formula; space group; system; functional; result
Fe2Co2Ge; No. 166; (01-15) surface, top layer Fe2Co2Ge, then Fe2Co2Ge; r2SCAN; "moment within spheres of topmost atoms (Co) 1.75 μB; moment within spheres of topmost atoms (Fe) 2.99 μB"
Ba4FeTaO8; No. 65; (111) surface, top layer O, then 2 Ba; r2SCAN+U; moment within spheres of topmost atoms (Fe) 3.82 μB
C16H14FeN6S4; No. 2; (10-1) surface, top layer S, then S (out of CS), C (out of CS), H, C and H3N; r2SCAN+rVV10; moment within spheres of topmost atoms (Fe) 3.28 μB
ZrCrSi; No. 62; (100) surface, top layer Zr, then Cr; r2SCAN; moment within spheres of topmost atoms (Cr) 3.38 μB
clinopyroxene NaGe2VO6; -; (100) surface, top layer a half-occupied layer of NaV, then O; r2SCAN+U; moment within spheres of topmost atoms (V) 1.42 μB
BaVAs2O8; No. 14; (110) surface, top layer Ba, then O; r2SCAN+U; moment within spheres of topmost atoms (V) 0.69 μB
CePtZn; No. 62; (001) surface, top layer Ce, then Pt; r2SCAN; moment within spheres of topmost atoms (Ce) 1.11 μB
CeMn2Si2; No. 139; (103) surface, top layer Mn, then Si; r2SCAN; "moment within spheres of topmost atoms (Mn) 3.82 μB; moment within spheres of topmost atoms (Ce) 0.91 μB"
Mg2VO3; No. 164; (10-12) surface, top layer Mg2VO3, then Mg2VO3; r2SCAN+U; moment within spheres of topmost atoms (V) 2.20 μB
UPt4Au; No. 216; (100) surface, top layer a half-occupied layer of U, then 2 Pt; r2SCAN; moment within spheres of topmost atoms (U) 1.97 μB
TaFeGe; No. 62; (101) surface, top layer TaGe, then Ta; r2SCAN; moment within spheres of topmost atoms (Fe) 2.79 μB
monoclinic Li3TiF6; -; (010) surface, top layer 3 Li, then Li6F12; r2SCAN+U; moment within spheres of topmost atoms (Ti) 0.69 μB
BaCoTeO6; No. 5; (001) surface, top layer a half-occupied layer of Ba, then 3 O; r2SCAN+U; moment within spheres of topmost atoms (Co) 0.90 μB
BaMn2F6; No. 162; (10-10) surface, top layer a half-occupied layer of BaF2, then Mn; r2SCAN+U; moment within spheres of topmost atoms (Mn) 4.09 μB
Sr2MnReO6; P21/c; (10-1) surface, ending in O over O and O; r2SCAN; "moment within spheres of topmost atoms (Mn) 3.70 μB; moment within spheres of topmost atoms (Re) 0.24 μB"
PuMoB4; No. 55; (010) surface, top layer 2 B, then Pu; r2SCAN; moment within spheres of topmost atoms (Pu) 4.67 μB
Na2Ti2Sb2O; I4/mmm; (103) surface, ending in half a plane of Ti over Na; r2SCAN; moment within spheres of topmost atoms (Ti) 0.54 μB
hexagonal PuH3; No. 194; (10-10) surface, top layer a half-occupied layer of H, then PuH2; r2SCAN; moment within spheres of topmost atoms (Pu) 4.12 μB
Mn2FeB2; No. 127; (100) surface, top layer a half-occupied layer of Fe, then B; r2SCAN; moment within spheres of topmost atoms (Fe) 2.75 μB
Ce3Ga; No. 221; (111) surface, top layer Ce3Ga, then Ce3Ga; r2SCAN; moment within spheres of topmost atoms (Ce) 0.97 μB
TaMoO4; Cmmm; (010) surface, ending in O over TaMoO2; r2SCAN+U; moment within spheres of topmost atoms (Mo) 1.64 μB
MgRu2O6; No. 150; (10-10) surface, top layer O, then 2 O and MgRu; r2SCAN; moment within spheres of topmost atoms (Ru) 1.05 μB
TlFe2S3; P21/m; (10-1) surface, ending in Tl over S; r2SCAN; moment within spheres of topmost atoms (Fe) 3.07 μB
Mn(OH)Cl; No. 62; (001) surface, top layer H, then Cl; r2SCAN+U+rVV10; moment within spheres of topmost atoms (Mn) 4.23 μB